Calculated properties

F-43m GaN(110) on Fm-3m CeO2(110) by r2SCAN+rVV10 with HSE06 band edges -> VBO (GaN − CeO2) 1.41 eV, CBO (GaN − CeO2) 0.937 eV
polar orthorhombic ZrO2(100)/BaHBr(001) junction by r2SCAN+rVV10 with HSE06 band edges -> VBO (ZrO2 − BaHBr) -1.94 eV, CBO (ZrO2 − BaHBr) -0.515 eV
Fddd RuAl2(111) on P213 RuSi(100) by r2SCAN+rVV10 with HSE06 band edges -> VBO (RuAl2 − RuSi) 0.578 eV, CBO (RuAl2 − RuSi) 0.476 eV
NiPS3(001)/WSe2(0001) junction by r2SCAN+rVV10 with HSE06 band edges -> VBO (NiPS3 − WSe2) -1.71 eV, CBO (NiPS3 − WSe2) -0.132 eV
Pm-3m LaAlO3(110) on Cc Cu2SnS3(010) by r2SCAN+rVV10 with HSE06 band edges -> VBO (LaAlO3 − Cu2SnS3) -2.97 eV, CBO (LaAlO3 − Cu2SnS3) 1.29 eV
Ba2ZrS4(001)/InP(110) junction by r2SCAN+rVV10 with HSE06 band edges -> VBO (Ba2ZrS4 − InP) -0.753 eV, CBO (Ba2ZrS4 − InP) -0.773 eV
Ba2PCl(0001)/BaMg2Sb2(0001) junction, fit 2 by r2SCAN+rVV10 with HSE06 band edges -> VBO (Ba2PCl − BaMg2Sb2) -0.174 eV, CBO (Ba2PCl − BaMg2Sb2) 0.475 eV
ferroelectric orthorhombic HfO2(110)/zinc-blende BN(110) junction by r2SCAN+rVV10 with HSE06 band edges -> VBO (HfO2 − BN) -2.35 eV, CBO (HfO2 − BN) -2.10 eV
I4/mmm Sr3Ti2O7(001) on P63/mmc MoS2(0001), fit 2 by r2SCAN+rVV10 with HSE06 band edges -> VBO (Sr3Ti2O7 − MoS2) 0.199 eV, CBO (Sr3Ti2O7 − MoS2) 2.21 eV
tetragonal GeO2(110)/SrBiO3(10-1) junction by r2SCAN+rVV10 with HSE06 band edges -> VBO (GeO2 − SrBiO3) -2.03 eV, CBO (GeO2 − SrBiO3) 0.634 eV
Ba2ZnO3(001)/tetragonal PbTiO3(100) junction by r2SCAN+rVV10 with HSE06 band edges -> VBO (Ba2ZnO3 − PbTiO3) -0.861 eV, CBO (Ba2ZnO3 − PbTiO3) 0.751 eV
AgAuF4(110)/GaAs(110) junction by r2SCAN+rVV10 with HSE06 band edges -> VBO (AgAuF4 − GaAs) -1.77 eV, CBO (AgAuF4 − GaAs) -0.775 eV
I-42d AgAlTe2(110) on R-3m Ca2PI(10-14), fit 3 by r2SCAN+rVV10 with HSE06 band edges -> VBO (AgAlTe2 − Ca2PI) 0.567 eV, CBO (AgAlTe2 − Ca2PI) 0.205 eV
Te3SeO8(001)/Ge(110) junction, fit 2 by r2SCAN+rVV10 with HSE06 band edges -> VBO (Te3SeO8 − Ge) -3.01 eV, CBO (Te3SeO8 − Ge) 0.236 eV
P-421m BaTe3(100) on R-3m RbPrSe2(10-11), fit 2 by r2SCAN+rVV10 with HSE06 band edges (remark: 4f levels left out) -> VBO (BaTe3 − RbPrSe2) 0.495 eV, CBO (BaTe3 − RbPrSe2) -0.637 eV
P63mc AlN(11-20) on F-43m AlP(110) by r2SCAN+rVV10 with HSE06 band edges -> VBO (AlN − AlP) -1.73 eV, CBO (AlN − AlP) 1.65 eV
P2/c ScNbO4(010) on R-3m KLaTe2(10-14) by r2SCAN+rVV10 with HSE06 band edges -> VBO (ScNbO4 − KLaTe2) -3.28 eV, CBO (ScNbO4 − KLaTe2) -0.101 eV
trigonal La2O3(01-11)/CaZnF4(001) junction by r2SCAN+rVV10 with HSE06 band edges -> VBO (La2O3 − CaZnF4) 3.49 eV, CBO (La2O3 − CaZnF4) 0.936 eV
I-42d ZnGeAs2(110) on F-43m GaAs(110) by r2SCAN+rVV10 with HSE06 band edges -> VBO (ZnGeAs2 − GaAs) 0.0882 eV, CBO (ZnGeAs2 − GaAs) -0.196 eV
AlN(11-20)/BaSiN2(010) junction by r2SCAN+rVV10 with HSE06 band edges -> VBO (AlN − BaSiN2) -2.60 eV, CBO (AlN − BaSiN2) -1.09 eV
LaSeF(10-10)/Ge(100) junction by r2SCAN+rVV10 with HSE06 band edges -> VBO (LaSeF − Ge) -1.64 eV, CBO (LaSeF − Ge) 0.138 eV
Bi2S3(100)/CuGaSe2(110) junction by r2SCAN+rVV10 with HSE06 band edges -> VBO (Bi2S3 − CuGaSe2) -1.25 eV, CBO (Bi2S3 − CuGaSe2) -0.984 eV
R-3m Cs2O(0001) on Fd-3m Si(111) by r2SCAN+rVV10 with HSE06 band edges -> VBO (Cs2O − Si) 0.0363 eV, CBO (Cs2O − Si) 1.19 eV
Ba3P4(010)/Sr2NBr(10-14) junction by r2SCAN+rVV10 with HSE06 band edges -> VBO (Ba3P4 − Sr2NBr) 0.674 eV, CBO (Ba3P4 − Sr2NBr) -1.13 eV
CaSO4(001)/ZrSiO4(100) junction by r2SCAN+rVV10 with HSE06 band edges -> VBO (CaSO4 − ZrSiO4) 0.472 eV, CBO (CaSO4 − ZrSiO4) 2.20 eV
CdCN2(11-20)/tetragonal BaTiO3(110) junction by r2SCAN+rVV10 with HSE06 band edges -> VBO (CdCN2 − BaTiO3) 1.20 eV, CBO (CdCN2 − BaTiO3) 1.52 eV
CaIr2P2(0001)/BP(111)B junction by r2SCAN+rVV10 with HSE06 band edges -> VBO (CaIr2P2 − BP) 0.676 eV, CBO (CaIr2P2 − BP) -0.603 eV
Pb2O3(100)/GaAs(110) junction by r2SCAN+rVV10 with HSE06 band edges -> VBO (Pb2O3 − GaAs) -0.753 eV, CBO (Pb2O3 − GaAs) -0.0708 eV
cubic ZnS(110)/GdAlO3(001) junction by r2SCAN+rVV10 with HSE06 band edges (remark: 4f levels left out) -> VBO (ZnS − GdAlO3) 1.81 eV, CBO (ZnS − GdAlO3) -1.62 eV
KH(110)/AlGaN2(100) [wurtzite (11-20)] junction by r2SCAN+rVV10 with HSE06 band edges -> VBO (KH − AlGaN2) -0.684 eV, CBO (KH − AlGaN2) -0.566 eV
KAuO2(010)/monoclinic Ga2O3(100) junction by r2SCAN+rVV10 with HSE06 band edges -> VBO (KAuO2 − Ga2O3) 3.19 eV, CBO (KAuO2 − Ga2O3) 1.92 eV
Mg2Sn(110)/trigonal SiO2(10-11) junction, fit 3 by r2SCAN+rVV10 with HSE06 band edges -> VBO (Mg2Sn − SiO2) 5.22 eV, CBO (Mg2Sn − SiO2) -2.61 eV